Simulation summary

r2SCAN+rVV10 run on 2H-molybdenum(IV) sulfide (#194), Rh atom occupying a Mo lattice site (Rh_Mo) (remark: the spin is unsure; a lower state may be missing) finished: N_unpaired (q = -2) = 1, local magnetic moment on the Rh atom in charge state -2, within its PAW sphere = 0.16 Bohr magnetons